First-principles data

According to r²SCAN+rVV10, polar orthorhombic (Pca21) ZrO2 with Ge on 6.25% of the cation sites and Ce on 6.25% of the cation sites (stress-free, one quasi-random Zr28Ge2Ce2O64 cell) has an average Bader charge per Ge atom of 2.49 e, an average Bader charge per Zr atom of 2.69 e, an average Bader charge per Ce atom of 2.42 e and an average Bader charge per O atom of -1.33 e.